Simulation summary

At the r2SCAN+rVV10 level, the band of the rock of CH3 bonded to Si (mixed with the antisymmetric Si-C stretch of CH3 bonded to Si; the 3rd highest in wavenumber of 3 such; one mode per cell) at the reacting site after the step O-H* + HfCl4 → O-HfCl3* + HCl on α-cristobalite SiO2(101) with 2.4 OSiMe3 and 2.4 OH per nm² (1.6 nm² cell) (remark: not checked against measurements; one of several forms of this termination; the product may have lower forms) shows an IR intensity per cell with the field normal to the surface of 0.1 km/mol.